First-principles data

With HSE06, we obtain for AlSiPo (R3̄m, rhombohedral) a theoretical bandgap of 1.4 eV.